The band of the Si-O stretch of O bonded to Mo and Si (mixed with the symmetric Mo-O stretch of O bonded to Mo and Si; one mode per cell) at the reacting site after the step O-H* + O-MoCl4* → (O)2MoCl3* + HCl (earlier: MoCl5 binds at O-H and loses Cl as HCl) on OH-terminated amorphous SiO2 (4.1 OH nm⁻²) (1.5 nm² surface cell) was studied in rev-vdW-DF2 (remark: such values missed their lab check in r2SCAN+rVV10; one small patch, and a learned potential made the glass; the product may have lower forms), where its harmonic frequency equals 1020 cm-1.

Within HSE06 on r2SCAN geometries, an In atom (bonded to 4 O at 2.03 to 2.25 Å) in low-density amorphous InGaZnO4 (4.75 g/cm³) (quenched structure 3, no defects) (remark: such values missed their lab check, which had only other elements; a learned potential made the glass) is found to have a ¹¹⁵In NMR quadrupolar coupling parameter C_Q of 408 MHz.